Simulation summary

compound, space group, system, method, remark, ionization potential (IP) [eV]
TiHfSi2O8(010) surface, "Immm, no. 71", 9.4 Å film, GGA-PBEsol, -, 7.5
barium tungstate(001) surface, "P2_1/m, no. 11", 7.3 Å film, SOGGA, doubtful: the result may owe much to the strain of another method's geometry, 5.8